Calculated properties

Task: estimate the PET-OMAD-S (machine-learned potential) result for an As_Ge center in ordered NiGe0.25Si0.75 (R3) (1/4 substitution).
Answer: substitution energy 0.65 eV

Task: estimate the LDA result for a Pb_In center (site 1 of 4) in ordered InP0.75As0.25 (P1) (1/16 substitution) (remark: doubtful: it includes the strain energy of another functional's geometry).
Answer: substitution energy 1.28 eV

Task: estimate the PBE+D3(BJ) result for an As_S center (next to 3 Pt) in SnPtS4 (P-3m1) (1/16 substitution) (remark: doubtful).
Answer: substitution energy 0.81 eV

Task: estimate the PET-OMat-S (machine-learned potential) result for a Ni_Co center in LaCoCuSi2 (I-4m2) (1/5 substitution).
Answer: substitution energy -0.45 eV

Q: What does PBEsol give for an Al_Co center in CoCuBC (Amm2) (1/8 substitution)?
A: The substitution energy is 0.05 eV.

Task: estimate the PBEsol result for Cu substituting for Hg in CdHg2Te3 (C2) (1 in 8) (remark: doubtful: it includes the strain energy of another functional's geometry).
Answer: substitution energy 0.69 eV

Q: What does PBEsol give for a Se_As center in wurtzite boron arsenide (doped at 1 in 18, biaxially strained by -2% in the (0001) plane) (remark: doubtful: it includes the strain energy of another functional's geometry)?
A: The substitution energy is 1.79 eV.

Task: estimate the PET-OMAD-S (machine-learned potential) result for Li substituting for Mg in Mg3Sc (Pm-3m) (1 in 24).
Answer: substitution energy 0.40 eV